DFT results

Calculations on the (101̄1) rhombohedral Rh₃Ca₂Si surface (R3̄m) with r2SCAN yield a N₂ adsorption energy ΔE_ads in the molecular state from r2SCAN of -1.28 eV.